First-principles data

According to rev-vdW-DF2, on Mo(111), the step SiH₃OC(CH₃)(CHC(CH₃)(O))(a) → acac(a) + SiH₃(a) (acac: acetylacetonate) (remark: this method missed its lab check; it probably has a faster way to split; only an estimate, as no saddle converged) has a transition-state energy referenced to the vapour-phase reactant of -3.68 eV. According to r²SCAN+rVV10//rev-vdW-DF2, the reaction NH3* → NH2* + H* on Ru(0001) precovered with 0.6 cymene per nm² (1.59 nm² cell, cymene: p-cymene) (remark: the same calculation in rev-vdW-DF2 missed its lab check on clean surfaces' barriers; any barrier to entering the layer is left out) has a transition-state energy referenced to the vapour-phase reactant of 0.22 eV.